SnPb3SSe3 [R3m]; PBEsol; ρ 7.703 g/cc; average distance from each atom to its closest neighbor 2.988 Å; cell length a 4.252 Å; lattice constant c 41.68 Å; mean distance between the lead site and the 6 closest atoms 3.017 Å
Y-Fe-Cd compound Y3Fe2Cd [P4/mmm, no. 123]; PBEsol; ρ 6.552 g/cc; average distance from each atom to its closest neighbor 2.949 Å; cell length a 3.394 Å; lattice constant c 10.80 Å; mean distance between the cadmium site and the 14 closest atoms 3.350 Å
NaK4NBr2 [R-3m]; r2SCAN; ρ 2.373 g/cc; average distance from each atom to its closest neighbor 2.952 Å; cell length a 4.914 Å; lattice constant c 35.46 Å; average K-site bond length (first coordination sphere) 2.976 Å
BAl6N6As [R3m]; r2SCAN; ρ 3.406 g/cc; average distance from each atom to its closest neighbor 1.854 Å; cell length a 3.000 Å; lattice constant c 62.25 Å; average N-site bond length (first coordination sphere) 1.841 Å